DFT results

formula; system; functional; remark; F–Ti bond length [Å]; H···A contact length of the accepted hydrogen bond (D = O) [Å]; height h above the top non-H atom of the adsorbate-free slab [Å]
hydroxylated anatase TiO2(001), with 4.7 terminal OH per nm²; "F atom (in F2HOTi; bonded to Ti; accepting an H bond from O; one of 2 alike) of the adsorbed product of the step O-TiF3* + H2O → O-TiF2(OH)* + HF (earlier: TiF4 binds at O-H and loses F as HF), coverage 0.78 per nm²"; r²SCAN+rVV10; "the real surface's full reconstruction is left out; the product may have lower forms"; 1.82; 1.87; 1.7